First-principles data

| Compound | Space group | Method | 450 nm reflectance [%] | 550 nm reflectance [%] | 633 nm reflectance [%] | 650 nm reflectance [%] |
|---|---|---|---|---|---|---|
| Ga8 In3 Sn3 | Immm, no. 71 | DFT-r2SCAN | 83 | 83 | 83 | 83 |
| In1 Mg9 Sn2 | P4/mmm, no. 123 | DFT-r2SCAN | 75 | 78 | 75 | 74 |
| Ni2 Sc2 Zn3 | C2/m, no. 12 | DFT-r2SCAN | 52 | 51 | 56 | 56 |
| Hf1 Mo1 | Imma, no. 74 | DFT-r2SCAN | 53 | 50 | 49 | 50 |
| B1 Ga1 Nb1 Ta1 | P-3m1, no. 164 | DFT-r2SCAN | 45 | 46 | 48 | 48 |
| Sc3PtZn3Si2 | P-62m | DFT-r2SCAN | 51 | 49 | 51 | 51 |
| Bi1 Mg3 Pd12 | P4/mmm, no. 123 | DFT-r2SCAN | 62 | 61 | 61 | 61 |
| NiPdAu2 | P4/mmm | DFT-r2SCAN | 55 | 62 | 66 | 67 |
| Ba1 Sn3 Zn3 | R-3m, no. 166 | DFT-r2SCAN | 61 | 55 | 55 | 55 |
| Mg4In7Bi | C2/m | DFT-r2SCAN | 85 | 83 | 84 | 84 |
| Hf4SnTe5 | C2/m | r2SCAN+rVV10 | 37 | 39 | 40 | 40 |
| La1 Pt1 Zr1 | P4/nmm, no. 129 | DFT-r2SCAN | 52 | 51 | 53 | 53 |
| Ba2Cu3 | R-3m | DFT-r2SCAN | 40 | 40 | 47 | 48 |
| Al2 Ni9 Sn1 | P4/mmm, no. 123 | DFT-r2SCAN | 59 | 67 | 68 | 68 |
| In1 P2 Pt7 | I4/mmm, no. 139 | DFT-r2SCAN | 53 | 57 | 57 | 58 |
| Ge1 Ti2 Zn5 | Pbam, no. 55 | DFT-r2SCAN | 45 | 51 | 49 | 49 |
| P2 Rh5 Y1 | Immm, no. 71 | DFT-r2SCAN | 56 | 53 | 58 | 59 |
| F5 Na2 Zn1 | Immm, no. 71 | DFT-r2SCAN | 10 | 3 | 8 | 10 |
| Ag2AlTeSe4 | P1 | r2SCAN+rVV10 | 35 | 35 | 31 | 31 |
| Ag1 Ga2 Pt1 Sr1 | P4/nmm, no. 129 | DFT-r2SCAN | 65 | 64 | 67 | 66 |
| As3 Au1 Ni4 Y2 | P-4m2, no. 115 | DFT-r2SCAN | 46 | 48 | 47 | 48 |
| Au1 Ba2 Mg1 | P4/mmm, no. 123 | DFT-r2SCAN | 49 | 52 | 41 | 41 |
| CaZnGa2 | Cmcm | DFT-r2SCAN | 63 | 60 | 62 | 63 |
| Ir1 Pt1 Zr2 | Pmc21, no. 26 | DFT-r2SCAN | 51 | 50 | 48 | 47 |
| Ga1 Ir2 La1 Si1 | I4mm, no. 107 | DFT-r2SCAN | 42 | 45 | 48 | 48 |
| La1 Mg6 Sc1 | P4/mmm, no. 123 | DFT-r2SCAN | 47 | 61 | 60 | 61 |
| Ti2TaZn3 | P4/mmm | DFT-r2SCAN | 50 | 50 | 50 | 51 |
| Ir1 Mn1 Ni2 O8 | Cmmm, no. 65 | r2SCAN+U | 27 | 33 | 37 | 38 |
| LaPdAl6 | P4/mmm | DFT-r2SCAN | 57 | 57 | 57 | 57 |
| Gd1 Ni2 O4 | Fd-3m, no. 227 | r2SCAN+U | 5 | 23 | 30 | 29 |
| ScTa3Ru4 | Pmmm | DFT-r2SCAN | 54 | 52 | 49 | 48 |
| CaPtAl4Ge2 | R-3m | DFT-r2SCAN | 46 | 41 | 39 | 41 |